First-principles data

The reaction ZrBr2* + F* + HBr(g) → ZrBr3* + HF(g) at a top Zr atom (originally bonded to 6 F; already out on the surface, 6.4 Å from its lattice site) on fluorinated m-ZrO2(-111) with 18.0 F/nm² (rebuilt surface, 1.33 nm² simulation cell) was studied in r²SCAN+rVV10 (remark: not checked against measurements; the surface has many rebuilt forms, and lower ones may exist; the surface is metastable, as it has a lower form), where its ΔE of ligand uptake equals 0.24 eV.

Within HSE, Bi on Ga's site in zinc-blende GaP (F-43m) is found to have a shortest Bi–P bond length, q = +2 of 2.56 Å, a Δr(Bi) from the lattice site, q = +2 of 0.06 Å, a shortest Bi–P bond length, q = +1 of 2.60 Å, a Δr(Bi) from the lattice site, q = +1 of 0.01 Å, a shortest Bi–P bond length, q = 0 of 2.64 Å and a Δr(Bi) from the lattice site, q = 0 of 0.30 Å.

Within PBEsol on HSE06 geometries, a pair made of nitrogen replacing oxygen and yttrium replacing germanium in alpha-quartz germanium dioxide (P3_121) (charge +1, spin 1/2, about C1 symmetry, nucleus: O with 2 Ge at 1.75 Å, 2.81 Å from the atom with the most spin) (remark: a lower, rearranged state exists) is found to have an isotropic ¹⁷O HFCC of -2.08 MHz, an anisotropic ¹⁷O hyperfine coupling constant b (A∥ = a + 2b) of -3.22 MHz, a quadrupolar coupling constant χ of oxygen-17 of -8.74 MHz and an integrated spin magnetization in the atom's Voronoi volume of 0.018 electrons.

Within PW6B95-D3(BJ)//ωB97X-D3(BJ), the post-reaction complex for the gas-phase ligand metathesis Rh(CH2CHCH2)3 + GeH4 → RhH(CH2CHCH2)2 + GeH3CH2CHCH2 (singlet state) (remark: not checked against measurements) is found to have a H − H(separated reactants) at 298 K of -1.3 kJ/mol.

A Hf atom (bonded to 1 F at 1.91 Å and 6 O at 2.00 to 2.70 Å; bonded to the added F; 3.2 Å into the amorphous HfO2 from the interface) at an O dangling bond (backed by one Hf) with F in place of the O (charge 0; 1.5 Å into the amorphous HfO2 from the interface) in a stack of monolayer WS2 capped with amorphous HfO2 was studied in HSE06 ΔSCF on HSE06+D3(BJ) geometries (remark: atoms' shifts narrowly missed their lab check; one small model of the interface; the frozen core made Hf's shifts 21% too large in test molecules), where its Hf 4f core-level shift relative to the same atom in the defect-free structure equals 0.35 eV.

Lithium diffusing interstitially in dinickel silicide (Ni2Si) (Pnma) (short axis b, intermediate axis a, long axis c) was studied in r²SCAN, where its net Bader charge of the Li atom in the transition state equals 0.79 e, its magnetic moment of Li at the transition state equals 0 μ_B, its relaxation volume ΔV_rel at the transition state equals 13.6 Å^3, its shortest Li–Ni separation in the transition-state geometry equals 1.93 Å and its shortest Li–Si separation in the transition-state geometry equals 2.09 Å.

Within r²SCAN+rVV10 on r²SCAN geometries, one impact of a neutral 15 eV Ar atom on Cl-covered GaN(0001), θ = 0.75 per top Ga atom (normal incidence, aimed at a point 0.1 Å from the middle of the widest gap between the top atoms, trajectory passing 0.89 Å from Ga 0.1 Å below the top and 0.96 Å from N 0.7 Å below the top, slab at 0 K, at peak force on the projectile) (remark: not checked against measurements; one trajectory, not a mean) is found to have a potential energy change ΔE_pot from the resting slab and far-off projectile of 7.85 eV.

Within HISS, a regular Si-O bond in the near-interface region of SiO2 on the polar surfaces of GaN (1.3 Å into the amorphous SiO2 from interface 1, the Ga face, (0001), of GaN against SiO2, total charge 0, reaction: among the atoms of Si-O + HCl, a step that breaks O-H and forms O-H) (remark: one path at one site in one model; not checked against measurements) is found to have a formation energy of the initial state from the neutral site and gas-phase HCl of -1.14 eV and an E_FS relative to neutral site + HCl(g) of -1.39 eV.

Within r²SCAN+rVV10, a Ge dangling bond (O_3≡Ge•) near the nitrided GeO2/Ge(001) interface (5.1 Å into the amorphous GeO2 from interface 1, total charge 0, reaction: Ge• + HF → Ge-F + H) (remark: one path at one site in one model; not checked against measurements) is found to have a reaction energy ΔE_r with non-interacting reactants and non-interacting products of 0.54 eV.

a single N atom adsorbed on the pristine β-Si3N4(0001) surface was studied in r²SCAN+rVV10 (remark: a lower site may have been missed; the surface is metastable, as it has a lower form), where its distance to the closest N atom at the energetically most favorable site equals 1.27 Å, its adsorption height at the most stable site, measured from the clean surface's topmost atom equals 0.55 Å, its net Bader charge at the lowest-energy adsorption site equals -0.59 e and its absolute Hirshfeld spin moment of the adatom at its most stable site equals 0.01 μ_B.

Within G0W0@ωB97X-D3(BJ)//ωB97X-D3(BJ), gaseous InCl3(OMe2) (name: trichloro(dimethyl ether)indium) (remark: not checked against measurements) is found to have a vertical ionization energy from occupied level 14 (counted from the HOMO, degenerate levels as one) of 22.8 eV, a vertical ionization energy from occupied level 15 (counted from the HOMO, degenerate levels as one) of 23.8 eV, a vertical ionization energy from occupied level 16 (counted from the HOMO, degenerate levels as one) of 24.5 eV, a vertical ionization energy from occupied level 17 (counted from the HOMO, degenerate levels as one) of 24.9 eV, a vertical ionization energy from occupied level 18 (counted from the HOMO, degenerate levels as one) of 25.6 eV and a vertical ionization energy from occupied level 19 (counted from the HOMO, degenerate levels as one) of 25.9 eV.

A free-standing 1.04 nm diameter [110] nanowire of TaC (Fm-3m) (24 atoms per repeat, as Ta12C12) was studied in RPBE on rescaled r²SCAN geometries, where its Fermi-level DOS per atom equals 0.512 states/(eV atom).

Within ωB97M-V/C-PCM//B3LYP-D4 with no outer waters, the aqueous equilibrium [FeBr(H2O)5]²⁺ + Br⁻ ⇌ [FeBr2(H2O)4]⁺ + H2O (remark: the same calculation in ωB97M-V/SMD missed its lab check) is found to have a log K for binding at 25 °C of 9.4.

Within harmonic transition-state theory on RPBE//rev-vdW-DF2, the reaction Si3H8* → SiH3SiH2* + SiH3* on Ru/Si-terminated CsCl-type RuSi(110) precovered with 3.1 PF3 per nm² (in-plane cell area 0.97 nm²) (remark: an adsorbate has partly split; the saddle has no imaginary mode on a rigid slab; the barrier may be too low, as DFT didn't follow the whole path) is found to have a lg(k_rev/s⁻¹) at 300 °C, site-normalised, unit coverages of -5.3.

The reaction HCl(g) → HCl(surface, split or whole) on hydroxyl-covered (111) facet of bixbyite-structured Y2O3 carrying 3.1 bridged OH groups per square nanometer, after taking up 3.1 HCl per square nanometer (surface area of 1.94 nm² per cell) was studied in r²SCAN+rVV10 (remark: not checked against measurements; a rebuilt layer, which a real surface needn't reach), where its mean ΔE_rxn from zero up to this coverage equals -2.47 eV and its incremental reaction energy, averaged from 2.1 per nm² up to this coverage equals -2.15 eV.

Within r²SCAN-D4//ωB97X-D3(BJ), the gas-phase abstraction Ni(Me-amd)2 + OH → Ni(CH3NC(CH2)NCH3)(Me-amd) + H2O (Me-amd: N,N'-dimethylacetamidinate) (remark: the same calculation in ωB97M-V missed its lab check on transition metals' reaction enthalpies) is found to have a molar reaction enthalpy Δ_rH at T = 298 K of -106.4 kJ/mol.